Simulation summary

r2SCAN+rVV10 run on isolated TiO2(112) slab of 6 cation layers cleaved from bulk anatase (I41/amd), +2% in-plane biaxial strain, unpassivated (remark: not checked against measurements) finished: average nearest-neighbour bond length in cation plane 1 counted inwards from the surface (mean of upper and lower faces) = 1.857 angstrom, average nearest-neighbour bond length in cation plane 2 counted inwards from the surface (mean of upper and lower faces) = 1.947 angstrom, average nearest-neighbour bond length in cation plane 3 counted inwards from the surface (mean of upper and lower faces) = 1.954 angstrom
RPBE run on Nb in Im-3m, jump of one solute Rh atom into a neighboring Nb vacancy, 2.86 Å jump with fractional vector 0.5, 0.5, 0.5 (remark: not checked against measurements) finished: activation barrier for the jump = 1.14 eV
r2SCAN-D4//ωB97X-D3(BJ) run on dissociative attachment process e + MoBr(CO)4 → Br⁻ + Mo(CO)4 in the gas phase (remark: not checked against measurements) finished: thermochemical threshold E_th(0 K) = -0.74 eV
DD-r2SCAN run on zinc-blende SiC, Mg_Si defect, lowest-energy configuration for each charge state (remark: not checked against measurements) finished: acceptor ionization energy (0/−1) = 0.97 eV, shift per unit pressure of the (0/-1) defect level measured from the valence band edge, E_T − E_V = 2 meV/GPa, pressure derivative of the (0/-1) level depth below the conduction-band minimum = -4 meV/GPa
RPBE//rev-vdW-DF2 run on SiH2Cl* → SiHCl* + H* on Ni/Si-terminated NiSi(111) finished: forward barrier E_a,fwd, referenced to the adsorbed reactant = 0.51 eV
optB86b-vdW run on a parallel bilayer of HfSe2 on GaSe midway between AbbA BcA and AbbA CaB stacking, sites lettered from the bottom, anions in capitals, strained to a common lattice (remark: not checked against measurements; sensitive to the choice of valence shells) finished: energy measured from the AbbA BcA stacking sequence = 20.41 meV per unit cell, spacing of the atomic planes bounding the van der Waals gap = 3.253 angstrom
r2SCAN-D4//rev-vdW-DF2 run on solid Os(tfac)2(CO)2, hypothetical P-1 molecular crystal with the packing of its Ru counterpart, primitive cell with Z = 2, disorder represented by an ordered model (remark: the same calculation in rev-vdW-DF2 missed its lab check on differences between like compounds) finished: E_sub (no ZPE or thermal corrections) = 104.7 kJ mol⁻¹, subl. enthalpy (298 K, ΔE_static − 2RT approximation) = 99.8 kJ mol⁻¹, ΔE_disp (D4 part of the static sublimation energy) = 63.2 kJ mol⁻¹
r2SCAN with a full core hole run on a-InGaZnO4 (low density, 4.75 g/cc), O atom (neighbours Ga at 1.84 Å (which has 4 O), Ga at 1.88 Å (4 O), In at 2.25 Å (4 O)), no defects, quench #3, broadening = 1 eV, energy calibrated to expt. ZnO peak (remark: such values missed their lab check; a learned potential made the glass) finished: oxygen K-edge photoabsorption onset (defined by σ reaching 0.25 Mb) = 532.28 eV, O K-edge XAS centroid (528–548 eV) = 538.55 eV, energy position of peak 1 of 2 in the O K-edge X-ray absorption near-edge structure = 534.9 eV, energy of the 2nd of 2 peaks in the O K-edge XANES = 537.9 eV
LAK + Boltzmann transport with a constant mean free path run on L12 TiPd3 in Pm-3m, r2SCAN-relaxed structure (remark: the same calculation in r2SCAN missed its lab check; the mean Hall coefficient's sign depends on the scattering that is assumed) finished: ordinary R_H at 295 K (low-field limit, negative if electron-like) = -8.85 ×10⁻¹⁰ m³/C
RPBE//rev-vdW-DF2 run on HF adsorbed on Ni-terminated δ-Ni2Si(100) (axes b < a < c) (remark: the same calculation in rev-vdW-DF2 missed its lab check) finished: adsorption energy E_ads (negative = bound) = -0.06 eV
optB88-vdW//r2SCAN+rVV10 run on non-crystalline RuO2 skin on Ru(0001) carrying 3.8 OH groups per nm² (native oxide of ruthenium, modelled), reaction [C6H6N]* + Ru(tmm)(CO)3 → [C6H6N]Ru(tmm)(CO)2* + CO (Ru(tmm)(CO)3 = tricarbonyl(trimethylenemethane)ruthenium) at a full inhibitor layer of aniline (bound by aniline + OH* → C6H6N* + H2O; 3.8 per nm²), simulation cell cross-section 1.57 nm² (remark: not checked against measurements; from a constrained structure, not a true saddle; its electronic state is in doubt; one patch of a glass that a learned potential made) finished: apparent activation energy relative to the separated reactants = 2.86 eV, energy barrier with respect to the adsorbed state = 3.51 eV
rev-vdW-DF2 run on CH3C(C)C(CH2)CH2 adsorbed on Ru(10-15) (remark: this method missed its lab check) finished: ΔE_form (ref. CH4(g) and H2(g)) = 3.56 eV
HSE06 hybrid DFT run on cubic Laves phase SrPd2, r2SCAN-relaxed structure finished: average Fermi velocity = 6.02 ×10⁵ m/s
ωB97X-D3(BJ) run on gaseous OsBr⁻, quintet, anion of: osmium monobromide finished: zero-point energy = 0.011 eV, harmonic frequency ω_e = 180 cm⁻¹
DLPNO-CCSD(T)/CBS//B3LYP-D4 plus ωB97M-V/SMD solvation with no outer waters run on aqueous half-reaction [Pd(OH)2(H2O)4]²⁺ + 2 H⁺ + 2 e⁻ ⇌ [Pd(H2O)4]²⁺ + 2 H2O (remark: the same calculation in ωB97M-V/SMD missed its lab check; the method's mean absolute error on like measurements is 0.29 V) finished: standard reduction potential E° versus the standard hydrogen electrode = 1.80 V
PBE0-D3(BJ)//ωB97X-D3(BJ) run on the gas-phase silylation Ti(N(CH3)2)2Cl2 + SiH4 → Ti(N(CH3)2)2(SiH3)Cl + HCl (remark: not checked against measurements) finished: enthalpy of activation at 298 K (singlet pathway, from separated reactants) = 170.0 kJ mol⁻¹
r2SCAN+rVV10 run on MgCl2(10-14) surface, reaction Mg* + 2 Cl* + 2 PMe3(g) → Mg vacancy + MgCl2(PMe3)2(g) at a top Mg atom (originally bonded to 5 Cl), 1.56 nm^2 surface supercell (remark: not checked against measurements) finished: overall energy of reaction per atom etched = 1.21 eV
HSE06 ΔSCF run on Al2O3/SiO2 on a (001)-oriented silicon substrate, O atom (bonded to 2 Si at 1.61 to 1.65 Å with an angle of 138°; 3.4 Å from the defect's centre; 0.8 Å into the amorphous SiO2 from the Si/SiO2 interface at the channel's lower face) at a Si dangling bond (backed by three Si) (charge 0; spin moment 1 μB; 0.7 Å into the Si from the Si/SiO2 interface at the channel's lower face) in a stack (remark: atoms' shifts narrowly missed their lab check; one small model of the interface; the mean of any spin-split line) finished: ΔBE (O 1s, same atom, with defect minus without) = -0.01 eV
r2SCAN+rVV10 run on polar orthorhombic (Pca21) Hf0.5Zr0.5O2 with Gd on 6.25% of the cation sites and compensating vacancies on 1.56% of the O sites, (001) film at -2% biaxial strain, one quasi-random Hf15Zr15Gd2O63 cell, lowest unconstrained path found for polarization reversal in 32 formula units (remark: not checked against measurements; the path passes a structure below both polar states) finished: ΔE_sw (switching barrier) = 28.9 meV per formula unit
PBEsol on rescaled r2SCAN geometries run on additional O atom in a-W4N, 1 cell, minimum-energy site, neighbor distances d(W) = 2.05, 2.06, 2.10, 2.16 Å, excl. ZPE (remark: not checked against measurements; a learned potential made the glass) finished: dissolution energy per atom from gaseous triplet O2 at the most stable site = -2.93 eV
HSE06 on r2SCAN+rVV10 geometries run on freestanding Hf0.5Zr0.5O2 membrane with (001) faces and 2 cation layers, derived from the monoclinic P21/c polymorph, alternating Hf and Zr planes, 2 H2O adsorbed per 27 Å² cell on each surface (remark: this method missed its lab check; sensitive to the arrangement of H; the k-mesh can miss a band edge) finished: depth of the bulk valence band maximum below the higher of the two surface vacuum levels = 7.16 eV, E_vac − E_VBM(bulk) on the side with the lower vacuum level = 6.90 eV
transition-state theory on r2SCAN+rVV10 run on clean (001) surface of C54-type TiSi2, reaction MoO2Cl2 → MoO2Cl* + Cl* at a full inhibitor layer of pyridine (bound by pyridine → C5H4N* + H*; 3.8 per nm²), less one molecule per cell,, lateral cell area 1.57 nm², under 10 Pa of gas (remark: not checked against measurements; from a constrained structure, not a true saddle; other bonds change too; the slab has a lower form; with estimated vibrations) finished: log10 of the net rate per site in s⁻¹ at 250 °C, for this reaction in the absence of competing ones = 4.2, log10 of the net rate per site in s⁻¹ at 400 °C, for this reaction in the absence of competing ones = 4.2, log10 of the net rate per site in s⁻¹ at 550 °C, for this reaction in the absence of competing ones = 4.1
B2GP-PLYP-D3(BJ)//ωB97X-D3(BJ) run on electron ionization of gaseous IrO(OH)2 with neutral loss of IrO(OH) to leave OH⁺ and 2 free electrons (remark: not checked against measurements) finished: thermochemical threshold E_th(0 K) = 15.76 eV
harmonic transition-state theory on RPBE//rev-vdW-DF2 run on CH3NH2* → CH3NH* + H* on Al/Ni-terminated NiAl(110) finished: log10(k_f/s⁻¹) at 200 °C = 2.3, log10(k_f/s⁻¹) at 300 °C = 4.2, log10(k_f/s⁻¹) at 400 °C = 5.6, log10 of the backward rate constant in site⁻¹ s⁻¹ at 300 °C and unit coverages = 7.5, log10 γ at 300 °C, γ = reaction probability per gas-surface collision = -8.4
GGA-PBEsol run on GaAs, P_As–V_As center, minimum-energy geometry along the jump path (remark: a rival form or path lies close; the same calculation in r2SCAN missed its lab check) finished: charge-state +1 relaxation volume, Fermi level pinned to the valence band edge = -15.1 Å³, trace of the relaxation volume tensor for q = +1, E_F at the CBM = 2.1 Å³
ωB97M(2)//PBE0-D3(BJ) run on gas-phase reaction SnCl2(C2H4) → SnCl2 + C2H4 (remark: not checked against measurements; a ligand is only loosely held) finished: bond dissociation energy at 298 K (as an enthalpy) = 30.0 kJ mol⁻¹
HSE06 hybrid DFT run on C on O's site in a stack of monoclinic ZrO2(010) between TiN(001) electrodes with 5.5 more O per nm², 10.0 Å from the electrode's outer plane at interface 1, in the monoclinic ZrO2, at a site bonded to 3 Zr, 9.2×10¹³ per cm² (remark: one site in one model; another charge is nearly as low) finished: defect charge state q at the Fermi level of the electrode = -2 e, number of electrons donated to the metal gate by the defect, Bader partitioning = -0.73, d(C–Zr), shortest bond of the C atom = 2 angstrom, net atomic charge of C from Bader analysis = -1.74 e
r2SCAN ΔSCF on r2SCAN+rVV10 geometries run on CH3-terminated amorphous SiO2 (4.1 Si-CH3 nm⁻²), C atom (in a molecule with no bond to the surface; bonded to 2 H, N and C) of intact adsorbed (3-aminopropyl)triethoxysilane, adsorbed at an areal density of 0.69/nm² (remark: its lab check passed, but had no case like this; one small patch, and a learned potential made the glass) finished: C 1s core-level binding energy (CLBE, from the surface's pre-adsorption vacuum level, aligned to one measured peak) = 289.95 eV
r2SCAN-D4//ωB97X-D3(BJ) run on the gas-phase dissociation GeCl2(NH3) → GeCl(NH3) + Cl (remark: not checked against measurements) finished: BDE(0 K) = 4.17 eV
HISS run on interface between SiO2 and Si(001) in model 2, Si dangling bond (backed by three Si, a centre of the Pb family) near the interface, 1.2 Å into the Si from interface 2, total charge 0, reaction: Si-H + H′2 → Si-H′ + HH′ (remark: one path at one site in one model; the reactants have a lower arrangement; the same calculation in HSE06 missed its lab check) finished: activation energy of the forward reaction = 2.61 eV, energy of reaction (final minus initial state) = -0.12 eV
PBEsol on r2SCAN geometries run on tungsten in place of an titanium atom in amorphous Ti38B25N37, mean across local environments, one per site (remark: not checked against measurements; a learned potential made the glass; sites were chosen for an easy hop of the host's atom) finished: energy gained on bringing a Ti vacancy from far away to a neighbouring site = -0.10 eV
GGA-PBEsol run on Pd2Al3 in P-3m1, randomly placed Pd vacancies, 6.0 per 100 lattice sites, or 15% of the Pd sites finished: d_min(Pd–Pd) = 2.82 angstrom, minimum interatomic distance r_min for Pd-Al pairs = 2.45 angstrom, d_min(Al–Al) = 2.64 angstrom